Crystal & Symmetry & Theory & Bulk modulus [GPa] & lab value \\
\hline
ZnSc2In & Pmmm & HSE12s & 75 & - \\
orthorhombic AlCoIrNi & Pmmm & PBEsol & 216 & - \\
InScZnSSe3 & P1 & PET-OMat-S (machine-learned potential) & 26 & - \\
rock salt thallium bromide & - & PBEsol & 21 & TlBr (Pm-3m): bulk modulus 22.4 GPa (adiabatic) \\
monoclinic CrGaV$_{2}$O$_{8}$ & C2/m & PBEsol & 104 & - \\
orthorhombic B$_{5}$P$_{4}$Sb & Imm2 & PET-OMAD-S (machine-learned potential) & 147 & - \\
W2IrPt & P4/mmm & r2SCAN & 342 & - \\
tetragonal ordered Cd$_{0.25}$Hg$_{0.75}$Te & I-42m & r2SCAN & 40 & - \\